First-principles data

r2SCAN+rVV10 run on clean ruthenium (0001) surface, reaction Ru(tmm)(CO)3 → Ru(tmm)(CO)2* + CO* (Ru(tmm)(CO)3 = tricarbonyl(trimethylenemethane)ruthenium) at a full inhibitor layer of methanethiol (bound by MeSH → CH3S* + ½ H2; 6.3 per nm²), less one molecule per cell,, surface cell area 1.57 nm² (remark: the inhibitors move aside, over an unknown barrier) finished: shorter forming-or-breaking Ru-C distance at the TS = 1.94 Å, max of the two reacting Ru-C distances at the TS = 2.53 Å, reacting Ru–Ru distance in the transition state = 2.77 Å